DFT results

We ran PET-OMat-S (machine-learned potential) on Ga4Al2P3As3 in Cm (+1% uniaxial strain along [010]) and found that its elastic strain energy is 0.734 meV per atom and its longitudinal stress in uniaxial tension (+) or compression (−) is 1.072 GPa.

We ran r²SCAN0 on MgScGaO4 in R3m (+4.5% uniaxial strain along [0001]) and found that its computed minimum direct band gap is 5.606 eV.

When Al4NPAs2 in Cm (-1.5% biaxial strain in the (001) plane) is calculated with MACE-MPA-0 (machine-learned potential), the elastic strain energy is 2.896 meV per atom and the average of the two in-plane principal stresses (tension taken as positive) is -1.663 GPa.

We ran r2SCAN meta-GGA on Pb3Ti2SnO9 in P4mm (-0.8% biaxial strain in the (001) plane) and found that its strain along the (001) plane normal is 2.457 %.

When Zr2CS2 in I4/mmm is calculated with MS2 (remark: doubtful: it includes the strain energy of another functional's geometry), the enthalpy of formation is -0.94 eV/atom.

In experiments on Ni (Fm-3m), the density is 8.9 g/cm³ (cubic, 293 K) and a = 3.524 Å (cubic). When fcc nickel is calculated with GGA-PBE, the density ρ is 8.959 g/cc, the ⟨dNN⟩ is 2.487 angstrom, the length of lattice vector a is 3.517 angstrom and the average nearest-neighbor distance at the 12-coordinate Ni site is 2.487 angstrom.

We ran GGA-PBE on ordered W0.5Mo0.5 in Cmmm (+1.5% uniaxial strain along [001], other dimensions held) (remark: doubtful) and found that its elastic strain energy is 4.876 meV per atom.

When chalcopyrite copper indium diselenide (at 3 GPa) is calculated with GGA-PBEsol, the volume change is -4.202 %.